Computed values

pristine (111) facet of Ag, ordered monolayer of the thiol C12H10S (R-SH → RS* + ½ H2, R = biphenyl-4-yl), surface density 3.97 molecules per nm², 2 in each cell by rev-vdW-DF2 (remark: this kind of calculation missed its lab check; without the metal adatoms that real thiolates bind; such changes were mostly too negative) → work function change upon coating -0.64 eV